optB88-vdW//rev-vdW-DF2 gives Ni2Si(010) (space group Pnma) (axes: 5.0 × 3.7 × 7.0 Å) (remark: not checked against measurements) a surface energy per unit area of 2.04 J/m2.